Calculations on Y2Sc4In2CN7 [I-42m] (middle pair) with DFT (PBE) yield a minimum distance between the two carbon atoms of 4.438 Å.